MgHg2ZnTe4 (space group R3m) | MACE-MPA-0 (machine-learned potential) | volume 35 Å³ per atom
rhombohedral BiCaSeS (space group #160) | BEEF-vdW | volume 28 Å³ per atom